First-principles data

* α-aluminum oxide, carbon–calcium complex (C_Al–Ca_Al), charge -2, atom: C with 2 O at 1.32 to 1.40 Å, 1 Al at 2.25 Å and 1 Ca at 2.79 Å, part of the defect: r2SCAN ΔSCF (remark: such values missed their lab check) initial-state part of the C 1s shift (relative to C on Al's site at charge +1) -4.76 eV
* TiCl4* → TiCl3* + Cl* on Si-terminated C54-TiSi2(111) with preadsorbed N(CH3)2 at 3.7 nm⁻², cell cross-section 1.36 nm^2: rev-vdW-DF2 (remark: this method missed its lab check on clean surfaces' barriers; the surface itself rearranges; the layer rearranges into a higher form than its reference, and a lower one may exist) activation barrier from the adsorbed reactant 1.26 eV, energy of the transition state relative to the gas-phase reactant 0.59 eV
* initially bare MgO(100), after adsorbing 11.4 HBr per nm², 1.41 nm² cell: r2SCAN+rVV10 (remark: a rebuilt layer, which a real surface needn't reach; from a provisional projection) mean Br-Mg ICOHP (added Br bonded to 2 Mg, with at least one of those over 0.6 Å above it) -1.15 eV, mean Br-Mg bond order ICOBI (added Br bonded to 2 Mg, with at least one of those over 0.6 Å above it) 0.16
* F at an O vacancy near the interface of SiO2 with Si-strained Si0.75Ge0.25(001), located in Si0.75Ge0.25, interface 1 at a distance of 0.3 Å: HISS (remark: one site in one model; shallow levels aren't counted) stable charge with the Fermi level at the VBM of Si0.75Ge0.25 1 e, stable charge with the Fermi level at the CBM of Si0.75Ge0.25 -1 e